First-principles data

At the optB88-vdW//rev-vdW-DF2 level, H atom transfer from adsorbed CH<sub>3</sub>CH(CH<sub>3</sub>)CH<sub>3</sub> to the Al-terminated Ni<sub>2</sub>Al<sub>3</sub>(10-11) surface, leaving CH<sub>3</sub>CH(CH<sub>2</sub>)CH<sub>3</sub>* (remark: not checked against measurements) shows an energy change of the surface reaction, each species adsorbed on its own of -0.42 eV. At the optB88-vdW//rev-vdW-DF2 level, the reaction Ru(acac)2(CO)2* + O* → Ru(acac)(CO)2* + CH3C(O)2CHC(CH3)O* on Ru(10-11) (acac: acetylacetonate) (remark: this method puts whole depositions too far uphill) shows an energy change of the surface reaction, each species adsorbed on its own of -0.30 eV. According to r2SCAN+rVV10//rev-vdW-DF2, the reaction cyclo[CCCH2CH2CCHCH2CH]* + O* → cyclo[CCCH2CH2CCCH2CH]* + OH* on Ir(100) (remark: not checked against measurements) has an energy change of the surface reaction, each species adsorbed on its own of -0.69 eV.